1. Ga₄Al₃N₃As₄ [Imm2]: GW (G0W0@r²SCAN) computed energy band gap 0.8 eV
2. MoSeTe [Pm], (001) in-plane biaxial strain of -1.5%: MS1 computed energy band gap 0.0 eV
3. In₂Al₃N₄P [I4̄m2], at the lattice parameters of Ga₂Al₃N₄P: r2SCAN computed energy band gap 0.0 eV
4. epsilon-O [C2/m], at 6 GPa: CAM-B3LYP computed energy band gap 4.4 eV
5. TaMo₃Se₆Te₂ [Cm], +2% uniaxial strain parallel to [100]: HISS computed energy band gap 0.0 eV
6. Ti₂ZnGa [P4/mmm], (001) in-plane biaxial strain of +1.2%: PBEsol computed energy band gap 0.0 eV
7. WCu [Pmma]: r2SCAN computed energy band gap 0.0 eV
8. C₃Se₈ [P1̄], at a pressure of 1 GPa: r2SCAN computed energy band gap 1.1 eV
9. Rh₅Cu₂ [Immm], +2.4% uniaxial strain parallel to [001]: r²SCAN+D3(BJ)-ATM computed energy band gap 0.0 eV
10. NbNO₂F₆ [C2/m], at a pressure of 1 GPa: r²SCAN+rVV10 computed energy band gap 4.3 eV
11. FeNiSb [P6̄2m]: BEEF-vdW (remark: not the ground state) computed energy band gap 0.0 eV
12. Sc₄RuCo [I422]: HSE06 computed energy band gap 0.0 eV
13. Hf₂ZrVMn₂Si₄ [Cm], +2.4% uniaxial strain parallel to [010]: HISS+SOC computed energy band gap 0.0 eV
14. NaCl-type HgSe: OFR2 computed energy band gap 0.0 eV [experiment: HgSe (F-43m): band gap 0.0 eV (zero-gap material)]
15. C₁₆H₁₆N₂S₄ [P1̄]: LDA computed energy band gap 1.7 eV
16. C₄H₈N₂O₂Te [P1̄]: GW (G0W0@r²SCAN) computed energy band gap 4.5 eV